First-principles data

r2SCAN+rVV10 predicts that C26H36N2O2 (P-1) has an electron effective mass for density of states calculations of 7.2 m_0, a CB effective density of states at 300 K of 4.9e+20 cm⁻³, a spacing of the two lowest CBs of 0.06 eV, an effective mass of a hole (m*_h) of 43 m_0, a m_dh* of 11 m_0 and a valence band effective density of states N_v at 300 K of 9.5e+20 cm⁻³. r2SCAN+rVV10 gives C8H24Cu5N34 (P-1, #2) an electron effective mass for density of states calculations of 11 m_0, a CB effective density of states at 300 K of 9.2e+20 cm⁻³, an E(next same-spin CB) − E(lowest CB) of 0.07 eV, a m_dh* of 11 m_0, a valence band effective density of states N_v at 300 K of 8.6e+20 cm⁻³ and a valence-band separation E_v1 − E_v2 within the VBM spin channel of 0.13 eV. r2SCAN+rVV10 predicts that Rb2Y2Te3S (P3m1, #156) has an electron effective mass for density of states calculations of 1.4 m_0, a CB effective density of states at 300 K of 4e+19 cm⁻³, a spacing of the two lowest CBs of 0.21 eV, an effective mass of a hole (m*_h) of 0.60 m_0, a m_dh* of 1.6 m_0 and a valence band effective density of states N_v at 300 K of 5e+19 cm⁻³. r2SCAN+U predicts that CeMn2UO8 (I-4, #82) has an electron effective mass for density of states calculations of 6.5 m_0, a CB effective density of states at 300 K of 4.2e+20 cm⁻³, an E(next same-spin CB) − E(lowest CB) of 0.25 eV, a spin splitting between the conduction band edges of 0.82 eV, an effective mass of a hole (m*_h) of 2.5 m_0 and a m_dh* of 3.1 m_0. r²SCAN gives CsGeH3 (Pnma) an electron effective mass for density of states calculations of 0.90 m_0, a CB effective density of states at 300 K of 2.1e+19 cm⁻³, a spacing of the two lowest CBs of 0.00 eV, an effective mass of a hole (m*_h) of 1.3 m_0, a m_dh* of 1.3 m_0 and a valence band effective density of states N_v at 300 K of 3.8e+19 cm⁻³. r2SCAN+U predicts that SrMn(SeO3)2 (P21/c, #14) has an electron effective mass for density of states calculations of 7.5 m_0, a CB effective density of states at 300 K of 5.1e+20 cm⁻³, an E(next same-spin CB) − E(lowest CB) of 0.00 eV, an effective mass of a hole (m*_h) of 49 m_0, a m_dh* of 18 m_0 and a valence band effective density of states N_v at 300 K of 1.9e+21 cm⁻³. r2SCAN+rVV10 gives C13H17BrN2O (P21, #4) an electron effective mass for density of states calculations of 4.3 m_0, a CB effective density of states at 300 K of 2.2e+20 cm⁻³, a spacing of the two lowest CBs of 0.07 eV, an effective mass of a hole (m*_h) of 15 m_0, a m_dh* of 8.7 m_0 and a valence band effective density of states N_v at 300 K of 6.5e+20 cm⁻³. r2SCAN+U gives NaGdCoWO6 (P21, #4) an electron effective mass for density of states calculations of 8.1 m_0, a CB effective density of states at 300 K of 5.8e+20 cm⁻³, an E(next same-spin CB) − E(lowest CB) of 0.05 eV, an effective mass of a hole (m*_h) of 5.2 m_0, a m_dh* of 4.7 m_0 and a valence band effective density of states N_v at 300 K of 2.6e+20 cm⁻³. r²SCAN predicts that In3O4F (Cc, #9) has an electron effective mass for density of states calculations of 0.23 m_0, a CB effective density of states at 300 K of 2.8e+18 cm⁻³, a spacing of the two lowest CBs of 3.57 eV, an effective mass of a hole (m*_h) of 5.2 m_0, a m_dh* of 9.2 m_0 and a valence band effective density of states N_v at 300 K of 7e+20 cm⁻³. r²SCAN predicts that BaZnF4 (I4/mcm, #140) has an electron effective mass for density of states calculations of 0.59 m_0, a CB effective density of states at 300 K of 1.1e+19 cm⁻³, a spacing of the two lowest CBs of 2.12 eV, an effective mass of a hole (m*_h) of 7.0 m_0, a m_dh* of 18 m_0 and a valence band effective density of states N_v at 300 K of 1.9e+21 cm⁻³. r2SCAN+rVV10 gives K4CeBi3S8 (R-3m, #166) an electron effective mass for density of states calculations of 0.37 m_0, a CB effective density of states at 300 K of 5.5e+18 cm⁻³, an E(next same-spin CB) − E(lowest CB) of 0.56 eV, a spin splitting between the conduction band edges of 0.05 eV, a m_dh* of 18 m_0 and a valence band effective density of states N_v at 300 K of 1.8e+21 cm⁻³. r2SCAN+rVV10 gives CsCl2F (P4/mmm, #123) an electron effective mass for density of states calculations of 1.6 m_0, a CB effective density of states at 300 K of 4.9e+19 cm⁻³, a spacing of the two lowest CBs of 3.33 eV, an effective mass of a hole (m*_h) of 2.7 m_0, a m_dh* of 6.7 m_0 and a valence band effective density of states N_v at 300 K of 4.3e+20 cm⁻³. r²SCAN predicts that NaAgPdF6 (P-31c, #163) has an electron effective mass for density of states calculations of 6.2 m_0, a CB effective density of states at 300 K of 3.9e+20 cm⁻³, a spacing of the two lowest CBs of 0.06 eV, an effective mass of a hole (m*_h) of 2.9 m_0, a m_dh* of 11 m_0 and a valence band effective density of states N_v at 300 K of 9.1e+20 cm⁻³. r2SCAN+rVV10 predicts that Cs3InAs2 (Ibam) has an electron effective mass for density of states calculations of 0.21 m_0, a CB effective density of states at 300 K of 2.4e+18 cm⁻³, a spacing of the two lowest CBs of 0.80 eV, an effective mass of a hole (m*_h) of 1.9 m_0, a m_dh* of 3.1 m_0 and a valence band effective density of states N_v at 300 K of 1.4e+20 cm⁻³. r2SCAN+U predicts that MnO(SO4) (C2/c, #15) has an electron effective mass for density of states calculations of 16 m_0, a CB effective density of states at 300 K of 1.6e+21 cm⁻³, an E(next same-spin CB) − E(lowest CB) of 0.00 eV, an effective mass of a hole (m*_h) of 2.1 m_0, a m_dh* of 10 m_0 and a valence band effective density of states N_v at 300 K of 8.2e+20 cm⁻³. r2SCAN+U predicts that Ac3Be2CrO8 (P-3m1, #164) has an electron effective mass for density of states calculations of 10 m_0, a CB effective density of states at 300 K of 8.5e+20 cm⁻³, an E(next same-spin CB) − E(lowest CB) of 0.01 eV, an effective mass of a hole (m*_h) of 9.7 m_0, a m_dh* of 13 m_0 and a valence band effective density of states N_v at 300 K of 1.1e+21 cm⁻³.